DFT results

With r2SCAN, we obtain for Ga1 Zr2 (space group I4/mcm) a ħω_p of 4.1 eV, an RMS Fermi speed of 0.40 ×10⁶ m/s, an electron–phonon coupling-weighted log-average phonon energy ħω_log of 15 meV, an α²F(ω)/ω-weighted RMS phonon energy of 17 meV, an EPC constant λ × second moment of the phonon energy ⟨ω²⟩ of 150 meV² and a λ-weighted median phonon energy of 15 meV.

With r2SCAN, we obtain for Ba2 Cu1 P2 Pd1 (space group P-6m2) an ω_p (E ∥ a) of 4.0 eV and a plasma energy along the c axis of 0.18 eV.

With PBEsol + spin-orbit coupling, we obtain for B1 Sn3 Zr5 (space group P63/mcm) an ω_p (E ∥ a) of 1.8 eV and a plasma energy along the c axis of 3.8 eV.

With r2SCAN, we obtain for AlB2-type vanadium diboride (space group P6/mmm) an ω_p (E ∥ a) of 5.8 eV and a plasma energy along the c axis of 6.8 eV.

With r2SCAN, we obtain for Sc5 Si3 (space group P63/mcm) an ω_p (E ∥ a) of 1.9 eV and a plasma energy along the c axis of 1.8 eV.

Calculations on B4 Ta3 (space group Immm) with r2SCAN yield a ħω_p of 6.1 eV, an RMS Fermi speed of 0.78 ×10⁶ m/s, a N(E_F) for both spins of 0.24 per eV per atom, an electron–phonon mass-enhancement parameter λ of 0.37, an electron–phonon transport coupling constant λ_tr of 0.38 and an energy below which phonons contribute 50% of the transport coupling constant λ_tr of 22 meV.

With PBEsol + spin-orbit coupling, we obtain for pyrite-type platinum dibismuthide (space group Pa-3) a ħω_p of 2.1 eV, an RMS Fermi speed of 0.49 ×10⁶ m/s, a N(E_F) for both spins of 0.19 per eV per atom, an electron–phonon mass-enhancement parameter λ of 0.14, an electron–phonon transport coupling constant λ_tr of 0.14 and an energy below which phonons contribute 50% of the transport coupling constant λ_tr of 8.2 meV.

Calculations on gadolinium tritelluride (GdTe3) (space group Cmcm) with PBEsol yield a plasma frequency per spin channel of 3.8 eV, a DOS at E_F per spin channel of 0.11 per eV per atom, an electron–phonon coupling constant λ for each spin channel of 0.26 and a transport electron-phonon coupling constant for each spin channel of 0.35.

Calculations on Ca1 Co2 Si2 (space group I4/mmm) with r2SCAN yield a ħω_p of 4.1 eV, an RMS Fermi speed of 0.56 ×10⁶ m/s, a N(E_F) for both spins of 0.31 per eV per atom, an electron–phonon mass-enhancement parameter λ of 0.18, an electron–phonon transport coupling constant λ_tr of 0.19 and an energy below which phonons contribute 50% of the transport coupling constant λ_tr of 26 meV.

With r2SCAN, we obtain for Sc2In2N (space group R-3m) an ω_p (E ∥ a) of 5.9 eV and a plasma energy along the c axis of 2.5 eV.

Calculations on As1 Cu3 S4 (space group P-43m) with r2SCAN yield a ħω_p of 2.1 eV, an RMS Fermi speed of 0.36 ×10⁶ m/s, a N(E_F) for both spins of 0.24 per eV per atom, an electron–phonon mass-enhancement parameter λ of 0.25, an electron–phonon transport coupling constant λ_tr of 0.34 and an energy below which phonons contribute 50% of the transport coupling constant λ_tr of 18 meV.

With r2SCAN, we obtain for Hf3C2N (space group Immm) an ω_p (E ∥ a) of 5.8 eV, a plasma frequency along the b axis of 6.1 eV and a plasma energy along the c axis of 5.6 eV.

Calculations on NiAl3 (space group Pnma) with r2SCAN yield a ħω_p of 5.0 eV, an RMS Fermi speed of 0.70 ×10⁶ m/s, a N(E_F) for both spins of 0.27 per eV per atom, an electron–phonon mass-enhancement parameter λ of 0.32, an electron–phonon transport coupling constant λ_tr of 0.32 and an energy below which phonons contribute 50% of the transport coupling constant λ_tr of 24 meV.

Calculations on scandium trialuminide (ScAl3) (space group P63/mmc) with r2SCAN yield an ω_p (E ∥ a) of 4.1 eV and a plasma energy along the c axis of 4.8 eV.

Calculations on Ta2 Te1 (space group P4/nmm) with PBEsol + spin-orbit coupling yield a ħω_p of 2.5 eV, an RMS Fermi speed of 0.25 ×10⁶ m/s, a N(E_F) for both spins of 0.79 per eV per atom, an electron–phonon mass-enhancement parameter λ of 0.63, an electron–phonon transport coupling constant λ_tr of 0.64 and an energy below which phonons contribute 50% of the transport coupling constant λ_tr of 13 meV.

With r2SCAN, we obtain for CsCl-type ScPd a ħω_p of 6.8 eV, an RMS Fermi speed of 0.72 ×10⁶ m/s, an electron–phonon coupling-weighted log-average phonon energy ħω_log of 11 meV, an α²F(ω)/ω-weighted RMS phonon energy of 15 meV, an EPC constant λ × second moment of the phonon energy ⟨ω²⟩ of 77 meV² and a λ-weighted median phonon energy of 8.9 meV.